We ran r²SCAN on Rh2IrTe6 (space group C2/m) and found that its interband ε2 (3 eV) is 18 and its interband ε2 (5 eV) is 7.0. When VCrCoGa (space group F-43m) is calculated with r²SCAN, the interband ε2 (0.5 eV) is 22, the interband ε2 (0.75 eV) is 29, the interband ε2 (1 eV) is 17, the interband ε2 (1.25 eV) is 14, the interband ε2 (1.5 eV) is 16 and the interband ε2 (2 eV) is 28. We ran r²SCAN on AuSi2As4 (space group I-42m) and found that its interband ε2 (0.5 eV) is 20, its interband ε2 (0.75 eV) is 9.2, its interband ε2 (1 eV) is 11, its interband ε2 (1.25 eV) is 11, its interband ε2 (1.5 eV) is 11 and its interband ε2 (2 eV) is 13. We ran r²SCAN on Sr2Pd4Zn3In (space group P-4m2) and found that its interband ε2 (0.5 eV) is 92, its interband ε2 (0.75 eV) is 58, its interband ε2 (1 eV) is 39, its interband ε2 (1.25 eV) is 24, its interband ε2 (1.5 eV) is 17 and its interband ε2 (2 eV) is 11. When MgTi (space group P4/nmm) is calculated with r²SCAN, the interband ε2 (3 eV) is 14 and the interband ε2 (5 eV) is 6.1. When IrCuIn4 (space group I4/mcm) is calculated with r²SCAN, the interband ε2 (3 eV) is 17 and the interband ε2 (5 eV) is 7.4. We ran r²SCAN on LaYNi2Ga2 (space group P-3m1) and found that its interband ε2 (0.5 eV) is 70, its interband ε2 (0.75 eV) is 45, its interband ε2 (1 eV) is 31, its interband ε2 (1.25 eV) is 20, its interband ε2 (1.5 eV) is 18 and its interband ε2 (2 eV) is 13. When Ta2Ru5P (space group Pbam) is calculated with r²SCAN, the interband ε2 (3 eV) is 33 and the interband ε2 (5 eV) is 18.